Simulation summary

Q: What does r2SCAN+rVV10 give for the removal of one surface atom as GaF3(g) on GaN(0001) after 5.7 HF per nm² adsorb on a surface having three Ga–OH and one Ga–H₂O per four top-layer Ga atoms (simulation cell with a 1.05 nm² cross-section parallel to the surface) (remark: not checked against measurements; a rebuilt layer, which a real surface needn't reach; an upper bound; the polar slab has an unscreened field; the starting surface has a lower form)?
A: The lowest-energy removal cost among the sites examined, any ligands taken off the surface is 3.56 eV.

Q: What does HSE06//r2SCAN+rVV10 give for the removal of one surface atom as SiBr3(g) on initially bare Si(111)-(2×2) adatom–rest-atom surface after adsorption of 7.8 HBr per nm² (simulation cell with a 1.53 nm² cross-section parallel to the surface) (remark: not checked against measurements; a rebuilt layer, which a real surface needn't reach; an upper bound)?
A: The lowest-energy removal cost among the sites examined, any ligands taken off the surface is 1.80 eV.

Task: estimate the HSE06//r2SCAN+rVV10 result for the removal of one surface atom as InO(g) on InP(110) slab, initially bare, with O surface coverage of 4.1 atoms per square nanometre (simulation cell with a 1.47 nm² cross-section parallel to the surface) (remark: not checked against measurements; a rebuilt layer, which a real surface needn't reach; an upper bound).
Answer: lowest-energy removal cost among the sites examined, any ligands taken off the surface 5.67 eV

Task: estimate the rev-vdW-DF2//r2SCAN+rVV10 result for the removal of one surface atom as H2O(g) on tetragonal SrTiO₃(001) with SrO termination, initially bare, after uptake of 5.0 HBr/nm² (simulation cell with a 1.21 nm² cross-section parallel to the surface) (remark: not checked against measurements; a rebuilt layer, which a real surface needn't reach; an upper bound).
Answer: lowest-energy removal cost among the sites examined, any ligands taken off the surface 1.78 eV

Q: What does rev-vdW-DF2//r2SCAN+rVV10 give for the removal of one surface atom as GeH(g) on Ge(111), with one H on each top Ge atom, after adsorbing 1.6 H per nm² (1.25 nm² cell) (remark: not checked against measurements; a rebuilt layer, which a real surface needn't reach; an upper bound)?
A: The lowest-energy removal cost among the sites examined, any ligands taken off the surface is 4.81 eV.

Q: What does rev-vdW-DF2//r2SCAN+rVV10 give for the removal of one surface atom as RhCl(g) on initially bare Rh(111), after adsorbing 8.0 Cl per nm² (0.75 nm² cell) (remark: not checked against measurements; an upper bound; r2SCAN+rVV10's magnetism here may be an artefact)?
A: The lowest-energy removal cost among the sites examined, any ligands taken off the surface is 5.97 eV.

Task: estimate the RPBE//r2SCAN+rVV10 result for the removal of one surface atom as NO(g) on initially bare ZrN(100), after replacing 2.4 N per nm² by O (0.84 nm² cell) (remark: not checked against measurements; an upper bound).
Answer: lowest-energy removal cost among the sites examined, any ligands taken off the surface 8.82 eV